Calculated properties

At the transition-state theory on optB88-vdW//r2SCAN+rVV10 level, the reaction O-H* + LaCp3 → O-La(C5H5)2* + CpH (LaCp3 = tris(cyclopentadienyl)lanthanum) at a full inhibitor layer of butanethiol (bound by BuSH + OH* → C4H9S* + H2O; 3.3 per nm²) on amorphous HfO₂ film surface with an areal OH density of 6.7/nm² (in-plane cell area 1.19 nm², pressure of the gas 10 Pa) (remark: not checked against measurements; one patch of a glass that a learned potential made; the inhibitors move aside, over an unknown barrier; with estimated vibrations) shows an Arrhenius parameter E_a for the rate constant from the adsorbed state at 250 °C of 1.70 eV, a log10[k(250 °C)/s⁻¹] for the adsorbed precursor state reacting of -3.3, a log10 of the backward rate constant (s⁻¹) at 250 °C of 9.1 and a log10 of the reactive sticking probability at 250 °C of -9.3.

According to optB88-vdW//r2SCAN+rVV10, the reaction [C2H5O]* + Ru(chd)(CO)3 → [C2H5O]Ru(chd)(CO)2* + CO (Ru(chd)(CO)3 = tricarbonyl(1,3-cyclohexadiene)ruthenium) at a full inhibitor layer of ethanol (bound by EtOH → C2H5O* + ½ H2; 6.7 per nm²), less one molecule per cell, on bare TiN(100) (1.78 nm² cell) (remark: not checked against measurements; from a constrained structure, not a true saddle) has a transition-state energy referenced to the reactants at infinite separation of 2.96 eV and an activation barrier from the adsorbed state of 3.81 eV.